Simulation summary

PW91 run on tetragonal MgAg₃ (I4/mmm), (100) face, 4.1 Å thick layer finished: calculated electronic band gap = 0.00 eV
DFT-LDA run on ZrTiSn2S4Se4, sheet finished: calculated electronic band gap = 0.00 eV
DFT (PBE) run on zinc-blende AlP (F4̄3m) finished: calculated electronic band gap = 1.63 eV [expt.: band gap = 2.45 eV (300 K, indirect)]
RPBE run on FeB-type TiSi (Pnma), (001) face, 5.0 Å thick layer finished: calculated electronic band gap = 0.00 eV [expt.: bulk TiSi (Pnma): band gap = 0 eV (metallic, no gap)]
HSE06 hybrid DFT run on InN (F-43m) finished: calculated electronic band gap = 0.37 eV [expt.: band gap = 0.61 eV (zincblende, direct)]
HSE06@PBE run on trigonal BaSb₂O₆ (P3̄1m) finished: calculated electronic band gap = 4.47 eV
optB88-vdW run on RuCoSi2 (P4/mmm) finished: calculated electronic band gap = 0.00 eV
PBE+D4 run on CsCl-type LaZn (Pm-3m), (110) surface, 8.0 Å film finished: calculated electronic band gap = 0.00 eV [expt.: bulk LaZn (B2, Pm-3m): band gap = 0 eV (a metal, no gap)]
HSE06@PBE run on orthorhombic Ag₂S (Cmcm), (010) face, 14.8 Å thick layer finished: calculated electronic band gap = 2.22 eV [expt.: bulk Ag2S (α, monoclinic): band gap = 1.0 eV (298 K, approximate value)]
DFT (PBEsol) run on orthorhombic GePb₃C₃Sn (Pmm2) finished: calculated electronic band gap = 0.00 eV
DFT (PBEsol) run on O2-LiCoO2 (P63mc) (remark: doubtful) finished: calculated electronic band gap = 1.10 eV
DFT-LDA run on monoclinic GeSi₂N₄ (P2₁/m) finished: calculated electronic band gap = 3.56 eV
HSE06 hybrid DFT run on cubic BaSnO₃ finished: calculated electronic band gap = 2.60 eV [expt.: band gap = 3.0 eV]
DFT (PBE) run on orthorhombic SnS (Pnma), (010) face, 8.1 Å thick layer finished: calculated electronic band gap = 1.12 eV [expt.: bulk SnS (orthorhombic, Pnma): band gap = 1.1 eV (approximate)]
HSE06@PBE run on rhombohedral Cs₂O (R3̄m) finished: calculated electronic band gap = 1.83 eV [expt.: band gap = 2.0 eV (n-type)]
rSCAN run on LiScO2 (P41212) finished: calculated electronic band gap = 4.80 eV